| Compound | Case | Theory | Remark | IR intensity gain per cell, expressed as a single line of equal peak height [km/mol] |
|---|---|---|---|---|
| clean p(2×2)-reconstructed Ge(100) surface with asymmetric dimers | gain peak (mostly the rock of CH3 bonded to N; the lower in wavenumber of 2 such) in the infrared difference spectrum (after less before, reacting groups only, field normal to the surface, 20 cm-1 line width) of the step Hf(NMe2)4 → Hf(NMe2)3* + NMe2*, supercell cross-section 1.3 nm² | r2SCAN+rVV10 | not checked against measurements; the product may have lower forms | 2.3 |
| adsorbate-free Ru(0001) | gain peak (mostly the symmetric C-H stretch of CH3 bonded to Al) in the infrared difference spectrum (after less before, reacting groups only, field normal to the surface, 20 cm-1 line width) of the step AlMe3 → AlMe2* + Me*, supercell cross-section 1.0 nm² | r2SCAN+rVV10 | not checked against measurements; the product may have lower forms | 6.4 |
| α-cristobalite SiO2(101) with 4.9 single silanols per nm² | gain peak (mostly the antisymmetric deformation of CH3 bonded to O) in the infrared difference spectrum (after less before, reacting groups only, field normal to the surface, 20 cm-1 line width) of the step O-H* + SiMe3(OMe) → O-SiMe2(OMe)* + CH4, 1.6 nm² cell | r2SCAN+rVV10 | not checked against measurements; the product may have lower forms | 1.4 |
| hydroxylated hexagonal La2O3(0001) surface with 10.0 OH/nm² | gain peak (mostly the O-H stretch of OH bonded to three La) in the infrared difference spectrum (after less before, reacting groups only, field normal to the surface, 20 cm-1 line width) of the step O-H* + O-HfCl3* → (O)2HfCl2* + HCl (earlier: HfCl4 binds at O-H and loses Cl as HCl), supercell cross-section 1.2 nm² | r2SCAN+rVV10 | not checked against measurements; one of several forms of this termination; the product may have lower forms | 21 |
| hydroxylated m-HfO2(001) with 7.6 bridging OH/nm² | gain peak (mostly the O-H stretch of hydrogen-bonded OH bonded to two Hf; the higher in wavenumber of 2 such) in the infrared difference spectrum (after less before, reacting groups only, field normal to the surface, 20 cm-1 line width) of the step O-H* + MoO2Cl2 → O-MoO2Cl* + HCl, supercell cross-section 1.1 nm² | r2SCAN+rVV10 | not checked against measurements; the product may have lower forms | 2.4 |
| β-phase Si3N4 (0001) surface with areal densities of 6.0 NH2/nm² and 6.0 NH/nm² | gain peak (mostly the antisymmetric N-H stretch of hydrogen-bonded NH2 bonded to Hf and Si) in the infrared difference spectrum (after less before, reacting groups only, field normal to the surface, 20 cm-1 line width) of the step N-H* + HfCl4 → N-HfCl3* + HCl, supercell cross-section 1.5 nm² | r2SCAN+rVV10 | not checked against measurements; the product may have lower forms | 23 |
| clean Si(001)-2×1 | gain peak (mostly the scissor of BH2 bonded to two Ge) in the infrared difference spectrum (after less before, reacting groups only, field normal to the surface, 20 cm-1 line width) of the step BH3(g) → BH2* + H* (at the two atoms of one dimer (bare Ge and bare Ge)), 2.4 nm² cell | r2SCAN+rVV10 | not checked against measurements; the product may have lower forms | 9.8 |
| amorphous InGaZnO4 with 6.9 OH per nm² | gain peak (mostly the antisymmetric C-H stretch of CH3 bonded to C) in the infrared difference spectrum (after less before, reacting groups only, field normal to the surface, 20 cm-1 line width) of the step O-H* + Si(OEt)4 → O-Si(OEt)3* + EtOH, 1.2 nm² cell | r2SCAN+rVV10 | not checked against measurements; one small patch, and a learned potential made the glass; the product may have lower forms | 35 |
| adsorbate-free Al(111) | gain peak (mostly the C-O stretch of CO bonded to Mo; the lower in wavenumber of 2 such) in the infrared difference spectrum (after less before, reacting groups only, field normal to the surface, 20 cm-1 line width) of the step Mo(CO)6 → Mo(CO)5* + CO*, supercell cross-section 1.1 nm² | r2SCAN+rVV10 | not checked against measurements; the product may have lower forms | 57 |
| TiN(111) with a full layer of O where the next N would be and H on 1/3 of those O | gain peak (mostly the O-H stretch of hydrogen-bonded OH bonded to three Ti; the lower in wavenumber of 2 such) in the infrared difference spectrum (after less before, reacting groups only, field normal to the surface, 20 cm-1 line width) of the step O-H* + MoO2Cl2 → O-MoO2Cl* + HCl, supercell cross-section 0.9 nm² | r2SCAN+rVV10 | not checked against measurements; an idealized termination; the product may have lower forms | 8.2 |
| adsorbate-free Mo(110) | gain peak (mostly the scissor of NH2 bonded to two Mo) in the infrared difference spectrum (after less before, reacting groups only, field normal to the surface, 20 cm-1 line width) of the step N2H4 → NH2* + NH2* (N2H4 dissociates at its N-N bond), supercell cross-section 1.1 nm² | r2SCAN+rVV10 | not checked against measurements; the product may have lower forms | 54 |
| clean (110)-oriented AlAs | gain peak (mostly the umbrella of CH3 bonded to C; the lower in wavenumber of 2 such) in the infrared difference spectrum (after less before, reacting groups only, field normal to the surface, 20 cm-1 line width) of the step AsH2C(CH3)3(g) → AsHC(CH3)3* + H* (at two bonded surface atoms (bare Al and bare As)), supercell cross-section 1.4 nm² | r2SCAN+rVV10 | not checked against measurements; the product may have lower forms | 2.6 |